Calculated properties

Formula; Space group; Method; Remark; Mixing energy relative to MgSc2CSn and MgTi2CSn in the P4/mmm structure [meV per atom]
MgScTiCSn; Pmmm, orthorhombic; LDA; doubtful: it includes the strain energy of another functional's geometry; 17.70